Simulation summary

r²SCAN gives Zr$_{4}$Al$_{2}$C$_{5}$ (P$\bar{3}$m1) a volume of 12.6 Å³ per atom.

rev-vdW-DF2 predicts that Nb2Au (P4/nmm) has a computed band gap of 0.00 eV.